According to HSE06+rVV10 on r2SCAN+rVV10 geometries, a single Ir atom on free-standing graphene with a four-atom hole made by removing one C and the three atoms bonded to it, whose 6 rim atoms each carry one H (remark: the same calculation in r2SCAN+rVV10 missed its lab check) has an energy relative to the free atom (at the transition state for passing through) of -1.49 eV and an energy relative to an adatom on the pristine sheet (at the transition state for passing through) of -0.31 eV.
According to HSE06 on r2SCAN geometries, a Ga atom (bonded to 4 O; 3.00 Å from the defect) at an O vacancy holding one H (charge +1; as H on metal; the missing O was bonded to 2 In and 2 Zn; nearest metals Zn at 1.8 Å, In at 2.2 Å, Zn at 2.6 Å, In at 3.1 Å and Ga at 3.1 Å) in amorphous multicomponent oxide with In, Ga and Zn cations in a mole ratio of 3:1:1 (remark: such values missed their lab check; a learned potential made the glass) has a quadrupole coupling C_Q of ⁷¹Ga of -18.3 MHz.
At the RPBE on r2SCAN+rVV10 geometries level, the W/o-Hf0.5Zr0.5O2/W stack in short circuit ((001)-oriented Pca2_1 film, (110)-oriented metal) (8 cation planes thick, ordered alloy, bcc W strained to fit the film, abrupt single-domain model, polarization counted from cubic fluorite, with 1 O removed for each outermost cation at its top interface, polarized toward the top interface) (remark: not checked against measurements; includes any change in the interface's reconstruction) shows an energy change from the stoichiometric interface (relative to O2 at 0 K, uncorrected) of 4.06 eV per O removed.
According to CCSD(T)//ωB97X-D3(BJ), the gas-phase dissociative electron attachment e⁻ + Ti(NMe2)(OH) → Ti(OH) + NMe2⁻ (remark: not checked against measurements; a ground state's spin is unsure) has a thermochemical threshold energy at 0 K of 3.39 eV.
At the r2SCAN+rVV10 level, the reaction Cl* + H* → HCl(g) (recombinative desorption) at the two atoms of one dimer (Ge-Cl and Ge-H) on Si(001) 2×1 surface without co-adsorbates (periodic surface cell, 2.36 nm²) (remark: this method missed its lab check on barriers) shows an activation barrier of 1.66 eV, a reverse barrier (from the adsorbed products) of 0.04 eV and an overall barrier (largest rise from any state to a later one, desorption included) of 1.98 eV.
At the HISS level, V_O defect in the interface region of Si4O5N2 on Si(001) (a-Si4O5N2 side, 3.4 Å from interface 2, site with 2 Si nearest neighbors) (remark: one site in one model; one charge is only metastable; the same calculation in HSE06 missed its lab check) shows a transition level above valence band of Si (+2/0) of -0.34 eV and a transition level above valence band of Si (+1/0) of -0.92 eV.
According to harmonic transition-state theory on optB88-vdW//rev-vdW-DF2, dissociation of adsorbed cyclo[CCHCH(O)CH2CH2CH] into cyclo[CCCH2CH2CH(O)CH]* and H* on Ru(0001) (remark: the same calculation in rev-vdW-DF2 missed its lab check on barriers) has a log10 of the forward rate constant in s⁻¹ (200 °C) of 8.7, a log10 of the forward rate constant in s⁻¹ (300 °C) of 9.4, a log10 of the forward rate constant in s⁻¹ (400 °C) of 10.0 and a log10 of the backward rate constant in s⁻¹ (300 °C, per site at unit coverages) of 7.6.
According to PW6B95-D3(BJ)//ωB97X-D3(BJ), the gas-phase conversion of Al(CH3)3 to Al(CH3)2(OOH) via protonolysis by H2O2 with release of CH4 has a reaction enthalpy at 298 K of -160.9 kJ/mol.
At the CCSD(T)//PBE0-D3(BJ) level, gaseous TaCl5 (10 Pa in 100 Pa N2) (remark: not checked against measurements) shows a log10 of the equilibrium fraction of formula units that are monomers (100 °C) of 0.0, a log10 of the equilibrium fraction of formula units that are monomers (200 °C) of 0.0, a log10 of the equilibrium fraction of formula units that are monomers (300 °C) of 0.0 and a log10 of the equilibrium fraction of formula units that are monomers (400 °C) of 0.0.
According to DFT-LDA, anatase TiO2:Al,Sb (4 Al and 4 Sb at Ti sites, 8-formula-unit cell) (most stable ordering identified (P2/c), optimized at zero stress, undistorted anatase axes labeled so that a ≤ b) (remark: not checked against measurements) has a lattice constant a of 3.779 Å, a lattice constant b of 3.779 Å, a lattice constant c of 9.459 Å, a volume per formula unit of 33.77 Å³ and a largest deviation of a cell angle from 90° of 0.3 degrees.
According to r2SCAN+rVV10, the reaction HF(g) → HF(surface, split or whole) on fluorinated monoclinic ZrO2(001) at 7.5 bridging F per square nanometre, following adsorption of 7.5 HF per square nanometre (1.07 nm^2 surface supercell) (remark: not checked against measurements; a rebuilt layer, which a real surface needn't reach) has a mean reaction energy (from zero up to this coverage) of -1.47 eV and a mean reaction energy (from 5.6 per nm² up to this coverage) of -1.36 eV.
According to harmonic transition-state theory on rev-vdW-DF2, the reaction CH3CH2CHCH2* → CH3CHCHCH2* + H* on Ir(111) (remark: this method missed its lab check on barriers) has a log10 of the forward rate constant in s⁻¹ (200 °C) of 9.1, a log10 of the forward rate constant in s⁻¹ (300 °C) of 9.8, a log10 of the forward rate constant in s⁻¹ (400 °C) of 10.2, a log10 of the backward rate constant in s⁻¹ (300 °C, per site at unit coverages) of 4.7 and a log10 of the reaction probability per collision from the gas (300 °C) of 0.0.
According to RPBE on r2SCAN geometries, Pd impurity in TiN (No. 225) (Δμ_i ≤ 0 and vacancy E_f ≥ 0 as the only bounds on the rich limits, no limits from other compounds) (remark: not checked against measurements) has an equilibrium activation energy of diffusion as an interstitial, from its most stable site (Ti-rich) of 6.16 eV and an equilibrium activation energy of diffusion as an interstitial, from its most stable site (N-rich) of 7.05 eV.
According to a collision-limit estimate on PBE0-D3(BJ) with Lindemann falloff, the gas-phase reaction Al(CH3CH(CH2)CH3)Br2 → AlBr2 + CH3CH(CH2)CH3 (remark: not checked against measurements) has a log10 of an upper bound on the rate constant in s⁻¹ (300 °C, in 100 Pa of N2) of -8.8.
At the r2SCAN meta-GGA level, a Ru interstitial defect in Si (ground-state configuration in each charge state) shows an isotropic principal value of the elastic dipole (positive if it expands the crystal) (charge -1, Fermi level at the valence band top) of -0.4 eV.
At the r2SCAN+rVV10 on r2SCAN geometries level, a single Zn interstitial in amorphous SiO2 containing one OH group for every six Si atoms (charge: 0, configurational average over supercells) (remark: not checked against measurements; the glass is a bond-switching model; a lower path may be missing) shows a barrier to migrate 10 Å from its lowest site of 2.33 eV.